{"compound": "bare (111)-oriented palladium surface", "system": "ordered monolayer of the amine C8H19N (R-NH2 → RNH2*, R = octyl), surface density 3.81 molecules per nm², 1 in each cell", "method": "r2SCAN+rVV10 on rev-vdW-DF2 geometries", "remark": "this kind of calculation missed its lab check; r2SCAN+rVV10's magnetism here may be an artefact; such changes were mostly too negative", "work function change upon coating [eV]": -2.74}
{"compound": "uncoated RuAl(110) substrate", "system": "ordered monolayer of the carboxylic acid C7H5F9O2 (R-COOH → RCOO* + ½ H2, R = 1H,1H,2H,2H-perfluorohexyl), surface density 2.66 molecules per nm², 1 in each cell", "method": "BEEF-vdW on rev-vdW-DF2 geometries", "remark": "this kind of calculation missed its lab check; r2SCAN+rVV10's magnetism here may be an artefact; such changes were mostly too negative", "work function change upon coating [eV]": -0.69}
{"compound": "bare (111)-oriented iridium surface", "system": "ordered monolayer of the phosphonic acid C6H7O3P (R-PO(OH)2 → RPO3* + H2, R = phenyl), surface density 3.93 molecules per nm², 2 in each cell", "method": "BEEF-vdW on rev-vdW-DF2 geometries", "remark": "this kind of calculation missed its lab check; such changes were mostly too negative", "work function change upon coating [eV]": -1.68}
{"compound": "bare Ni(111)", "system": "ordered monolayer of the carboxylic acid C12H24O3 (R-COOH → RCOO* + ½ H2, R = 11-hydroxyundecyl), 5.5 molecules per nm², 2 per cell", "method": "rev-vdW-DF2", "remark": "this kind of calculation missed its lab check; such changes were mostly too negative", "work function change upon coating [eV]": -1.70}
{"compound": "uncoated TiN(100) substrate", "system": "ordered monolayer of the carboxylic acid C19H38O2 (R-COOH → RCOO* + ½ H2, R = octadecyl), surface density 4.48 molecules per nm², 2 in each cell", "method": "optB88-vdW on rev-vdW-DF2 geometries", "remark": "this kind of calculation missed its lab check; such changes were mostly too negative; noisy by about 0.05 eV", "work function change upon coating [eV]": 0.12}
{"compound": "uncovered (110) surface of TiO2 with the rutile structure", "system": "ordered monolayer of the carboxylic acid C13H23F3O2 (R-COOH → RCOO* + H*, R = 12,12,12-trifluorododecyl, H* on a surface anion), surface density 3.49 molecules per nm², 2 in each cell", "method": "optB88-vdW on rev-vdW-DF2 geometries", "remark": "this kind of calculation missed its lab check; sensitive to the slab's thickness; such changes were mostly too negative", "WF shift vs. uncoated substrate (flat-band vacuum-level step) [eV]": -0.62}
{"compound": "bare (111)-oriented platinum surface", "system": "ordered monolayer of the phosphonic acid C18H39O3P (R-PO(OH)2 → RPO3H* + ½ H2, R = octadecyl), surface density 5 molecules per nm², 1 in each cell", "method": "r2SCAN+rVV10 on rev-vdW-DF2 geometries", "remark": "this kind of calculation missed its lab check; such changes were mostly too negative; includes a rearrangement of the surface", "work function change upon coating [eV]": -2.29}
{"compound": "uncovered (110) surface of SnO2 with the rutile structure", "system": "ordered monolayer of the amine C12H27N (R-NH2 → RNH2*, R = dodecyl), surface density 2.33 molecules per nm², 1 in each cell", "method": "rev-vdW-DF2", "remark": "this kind of calculation missed its lab check; sensitive to the slab's thickness; such changes were mostly too negative", "WF shift vs. uncoated substrate (flat-band vacuum-level step) [eV]": -2.22}